First-principles data

Compound; Space group; Case; Method; Remark; Result
gaseous Si(NH2)(NMe2)3; -; name: aminotris(dimethylamino)silane; PBE0-D3(BJ)//ωB97X-D3(BJ); not checked against measurements; "vertical ionization energy 7.42 eV; adiabatic IE 6.93 eV"
Al₇BN₈; Cm, no. 8; Sn_B, atomically ordered alloy; r²SCAN; -; "nearest-neighbour distance dNN of Sn (neighbour: N), charge +1 2.05 Å; off-center displacement of Sn (charge state +1) 0.09 Å; nearest-neighbour distance dNN of Sn (neighbour: N), charge -1 2.14 Å; off-center displacement of Sn (charge state -1) 0.21 Å"
amorphous phase of InGaZnO₄ (3 K/ps quench); -; "O atom (neighbours Ga at 1.74 Å (which has 3 O), Zn at 1.95 Å (4 O), Zn at 2.00 Å (4 O); 3.03 Å from the defect) at an O vacancy (charge +2; the missing O was bonded to 1 In, 1 Ga and 1 Zn; nearest metals Zn at 2.2 Å, Ga at 2.5 Å, In at 2.7 Å, Ga at 3.2 Å and In at 3.4 Å)"; HSE06 on r2SCAN geometries; "such values missed their lab check; a learned potential made the glass"; "C_Q(¹⁷O) 5.84 MHz; electric field gradient asymmetry parameter 0.72"
the reaction SiH3Cl* → SiH2Cl* + H* on Si-terminated C54-TiSi2(111) precovered with 10.3 Cl per nm²; -; 1.36 nm² cell; harmonic transition-state theory on r2SCAN+rVV10//rev-vdW-DF2; "the same calculation in rev-vdW-DF2 missed its lab check on clean surfaces' barriers; the layer has a lower arrangement that the search missed; the surface itself rearranges; counts from the reactant's rearranged layer; the top may be too high, as its layer is in a higher form than the reactant's; may include a further rebuilding of the surface"; log10 of the reactive sticking probability at 300 °C, assuming no blocking by the layer -13.4